- Sn2Ge2SeS3, sheet: PBE0@PBE (remark: doubtful) electron affinity (EA) 3.54 eV
- monoclinic Hf₂Nb₂CN₃ [Pm, No. 6], O_N (site 1 of 3), -0.75% biaxial strain in the (001) plane ({0001} of the parent hexagonal lattice), 8.33% O doping: GGA-PBEsol density of electronic states g(E) within roughly 0.4 eV on either side of the Fermi level 0.296 states/eV per atom